We ran r2SCAN+rVV10 shifted to the HSE06 gap on monoclinic C8H18N4O3 [C2/c] and found that its refractive index at long wavelengths is 1.63, its electronic permittivity is 2.65, its refractive index at 589 nm is 1.64, its birefringence at long wavelengths is 0.026, its birefringence at 589 nm is 0.026 and its Abbe number is 67.

When triclinic C16H13N3S [P-1] is calculated with r2SCAN+rVV10 shifted to the HSE06 gap, the refractive index at long wavelengths is 1.91, the electronic permittivity is 3.64, the refractive index at 589 nm is 2.01, the birefringence at long wavelengths is 0.474, the birefringence at 589 nm is 0.614 and the Abbe number is 8.9.

When triclinic C12H12N2O8S [P-1] is calculated with r2SCAN+rVV10 shifted to the HSE06 gap, the refractive index at long wavelengths is 1.71, the electronic permittivity is 2.94, the refractive index at 589 nm is 1.75, the birefringence at long wavelengths is 0.281, the birefringence at 589 nm is 0.307 and the Abbe number is 30.

We ran r2SCAN+U shifted to the HSE06 gap on orthorhombic MgMnO3 [Pnma] and found that its refractive index at long wavelengths is 2.50, its electronic permittivity is 6.26, its refractive index at 589 nm is 2.73, its birefringence at long wavelengths is 0.090, its birefringence at 589 nm is 0.162 and its onset of direct absorption at 1 per μm is 2.82 eV.

When cubic Tl2PaSbO6 [Fm-3m] is calculated with r2SCAN shifted to the HSE06 gap, the refractive index at long wavelengths is 2.27, the electronic permittivity is 5.16, the refractive index at 589 nm is 2.35, the Abbe number is 19, the onset of direct absorption at 1 per μm is 3.36 eV and the calculated onset above band gap is 0.28 eV.

We ran r2SCAN shifted to the HSE06 gap on monoclinic LaYO2Se [P21/m] and found that its refractive index at long wavelengths is 2.21, its electronic permittivity is 4.87, its refractive index at 589 nm is 2.29, its birefringence at long wavelengths is 0.094, its birefringence at 589 nm is 0.116 and its Abbe number is 19.

When monoclinic Nd2NI3 [C2/m] is calculated with r2SCAN+rVV10 shifted to the HSE06 gap, the refractive index at long wavelengths is 2.29, the electronic permittivity is 5.23, the refractive index at 589 nm is 2.44, the birefringence at long wavelengths is 0.097, the birefringence at 589 nm is 0.107 and the onset of direct absorption at 1 per μm is 2.27 eV.

We ran r2SCAN+rVV10 shifted to the HSE06 gap on tetragonal SrEuCl4 [P4/mmm] and found that its refractive index at long wavelengths is 1.70, its electronic permittivity is 2.89, its refractive index at 589 nm is 1.72, its birefringence at long wavelengths is 0.002, its birefringence at 589 nm is 0.003 and its Abbe number is 40.

We ran r2SCAN+U shifted to the HSE06 gap on ZnFeSn2O6 [P1] and found that its refractive index at long wavelengths is 2.03, its electronic permittivity is 4.11, its refractive index at 589 nm is 2.08, its birefringence at long wavelengths is 0.036, its birefringence at 589 nm is 0.053 and its onset of direct absorption at 1 per μm is 3.11 eV.

When monoclinic Na2LaYS4 [P2/m] is calculated with r2SCAN shifted to the HSE06 gap, the refractive index at long wavelengths is 2.21, the electronic permittivity is 4.87, the refractive index at 589 nm is 2.32, the birefringence at long wavelengths is 0.116, the birefringence at 589 nm is 0.142 and the Abbe number is 15.

We ran r2SCAN+U shifted to the HSE06 gap on pyrochlore Dy2V2O7 (remark: 4f levels left out) and found that its refractive index at long wavelengths is 2.29, its electronic permittivity is 5.26, its refractive index at 589 nm is 2.43, its onset of direct absorption at 1 per μm is 2.70 eV, its calculated onset above band gap is 0.68 eV and its onset of direct absorption at 10 per μm is 2.77 eV.

We ran r2SCAN shifted to the HSE06 gap on monoclinic K3CeSc2S6 [C2/m] and found that its refractive index at long wavelengths is 2.05, its electronic permittivity is 4.22, its refractive index at 589 nm is 2.12, its birefringence at long wavelengths is 0.109, its birefringence at 589 nm is 0.130 and its onset of direct absorption at 1 per μm is 2.80 eV.

When monoclinic BaSr5Te6 [C2/m] is calculated with r2SCAN shifted to the HSE06 gap + SOC, the refractive index at long wavelengths is 2.33, the electronic permittivity is 5.42, the refractive index at 589 nm is 2.51, the birefringence at long wavelengths is 0.001, the birefringence at 589 nm is 0.001 and the onset of direct absorption at 1 per μm is 2.83 eV.

We ran r2SCAN+U+rVV10 shifted to the HSE06 gap on tetragonal Tl2MnBr4Cl2 [I4/mmm] and found that its refractive index at long wavelengths is 2.46, its electronic permittivity is 6.04, its refractive index at 589 nm is 3.15, its birefringence at long wavelengths is 0.199, its birefringence at 589 nm is 1.018 and its onset of direct absorption at 1 per μm is 1.41 eV.

When K4Zn2SnSi [Amm2] is calculated with r2SCAN shifted to the HSE06 gap, the refractive index at long wavelengths is 3.01, the electronic permittivity is 9.05, the refractive index at 589 nm is 4.42, the birefringence at long wavelengths is 0.585, the birefringence at 589 nm is 1.712 and the onset of direct absorption at 1 per μm is 1.07 eV.

We ran r2SCAN shifted to the HSE06 gap on monoclinic Na4ScSbO6 [C2] and found that its refractive index at long wavelengths is 1.76, its electronic permittivity is 3.12, its refractive index at 589 nm is 1.79, its birefringence at long wavelengths is 0.057, its birefringence at 589 nm is 0.063 and its Abbe number is 38.

We ran r2SCAN+rVV10 shifted to the HSE06 gap on MgSnI4 [C2/m] and found that its refractive index at long wavelengths is 2.37, its electronic permittivity is 5.61, its refractive index at 589 nm is 2.56, its birefringence at long wavelengths is 0.138, its birefringence at 589 nm is 0.184 and its Abbe number is 8.7.

When orthorhombic CaMg2Ti2O7 [Imm2] is calculated with r2SCAN shifted to the HSE06 gap, the refractive index at long wavelengths is 2.02, the electronic permittivity is 4.10, the refractive index at 589 nm is 2.08, the birefringence at long wavelengths is 0.058, the birefringence at 589 nm is 0.073 and the Abbe number is 27.

When monoclinic ZnN4H8Cl2 [C2/m] is calculated with r2SCAN+rVV10 shifted to the HSE06 gap, the refractive index at long wavelengths is 1.72, the electronic permittivity is 2.97, the refractive index at 589 nm is 1.74, the birefringence at long wavelengths is 0.080, the birefringence at 589 nm is 0.084 and the Abbe number is 55.

We ran r2SCAN shifted to the HSE06 gap on rhombohedral KPd2(PO4)3 [R-3] and found that its refractive index at long wavelengths is 2.29, its electronic permittivity is 5.26, its refractive index at 589 nm is 2.54, its birefringence at long wavelengths is 0.027, its birefringence at 589 nm is 0.029 and its Abbe number is 5.6.

When triclinic C20H14N4 [P-1] is calculated with r2SCAN+rVV10 shifted to the HSE06 gap, the refractive index at long wavelengths is 1.94, the electronic permittivity is 3.78, the refractive index at 589 nm is 2.09, the birefringence at long wavelengths is 0.471, the birefringence at 589 nm is 0.630 and the Abbe number is 4.8.

We ran r2SCAN+rVV10 shifted to the HSE06 gap on monoclinic GeSeBr [C2/m] and found that its refractive index at long wavelengths is 2.28, its electronic permittivity is 5.22, its refractive index at 589 nm is 2.47, its birefringence at long wavelengths is 0.148, its birefringence at 589 nm is 0.059 and its onset of direct absorption at 1 per μm is 2.29 eV.

When LaAuOS [P21] is calculated with r2SCAN shifted to the HSE06 gap, the refractive index at long wavelengths is 2.25, the electronic permittivity is 5.06, the refractive index at 589 nm is 2.36, the birefringence at long wavelengths is 0.105, the birefringence at 589 nm is 0.109 and the Abbe number is 15.

We ran r2SCAN shifted to the HSE06 gap on orthorhombic Ba4GaSbO8 [Cmmm] and found that its refractive index at long wavelengths is 1.95, its electronic permittivity is 3.82, its refractive index at 589 nm is 1.99, its birefringence at long wavelengths is 0.028, its birefringence at 589 nm is 0.031 and its Abbe number is 37.

When rhombohedral RbBiBe2Cl8 [R-3] is calculated with r2SCAN shifted to the HSE06 gap + SOC, the refractive index at long wavelengths is 1.91, the electronic permittivity is 3.64, the refractive index at 589 nm is 1.98, the birefringence at long wavelengths is 0.022, the birefringence at 589 nm is 0.032 and the Abbe number is 15.

When monoclinic Pr2Ta2O7Cl2 [C2/m] is calculated with r2SCAN shifted to the HSE06 gap, the refractive index at long wavelengths is 2.08, the electronic permittivity is 4.31, the refractive index at 589 nm is 2.12, the birefringence at long wavelengths is 0.027, the birefringence at 589 nm is 0.034 and the Abbe number is 35.

We ran r2SCAN shifted to the HSE06 gap on Sr3AlN3 [P63/m] and found that its refractive index at long wavelengths is 2.35, its electronic permittivity is 5.51, its refractive index at 589 nm is 2.64, its birefringence at long wavelengths is 0.269, its birefringence at 589 nm is 0.424 and its onset of direct absorption at 1 per μm is 1.77 eV.

When monoclinic Dy2OS2 [P21/c] is calculated with r2SCAN shifted to the HSE06 gap, the refractive index at long wavelengths is 2.37, the electronic permittivity is 5.62, the refractive index at 589 nm is 2.47, the birefringence at long wavelengths is 0.069, the birefringence at 589 nm is 0.080 and the Abbe number is 19.

When monoclinic Mn3Fe(PO4)4 [Pm] is calculated with r2SCAN+U shifted to the HSE06 gap, the refractive index at long wavelengths is 1.87, the electronic permittivity is 3.50, the refractive index at 589 nm is 1.95, the birefringence at long wavelengths is 0.107, the birefringence at 589 nm is 0.131 and the Abbe number is 12.

When monoclinic Ba3Ga2Te6 [C2/c] is calculated with r2SCAN+rVV10 shifted to the HSE06 gap, the refractive index at long wavelengths is 2.66, the electronic permittivity is 7.06, the refractive index at 589 nm is 3.02, the birefringence at long wavelengths is 0.066, the birefringence at 589 nm is 0.089 and the onset of direct absorption at 1 per μm is 2.32 eV.

When orthorhombic CsAuPo [Pmma] is calculated with r2SCAN+rVV10 shifted to the HSE06 gap, the refractive index at long wavelengths is 2.70, the electronic permittivity is 7.31, the refractive index at 589 nm is 3.46, the birefringence at long wavelengths is 0.815, the birefringence at 589 nm is 1.779 and the onset of direct absorption at 1 per μm is 1.90 eV.

We ran r2SCAN+rVV10 shifted to the HSE06 gap on tetragonal SiSe2 [I4/mcm] and found that its refractive index at long wavelengths is 2.22, its electronic permittivity is 4.94, its refractive index at 589 nm is 2.32, its birefringence at long wavelengths is 0.301, its birefringence at 589 nm is 0.342 and its onset of direct absorption at 1 per μm is 3.72 eV.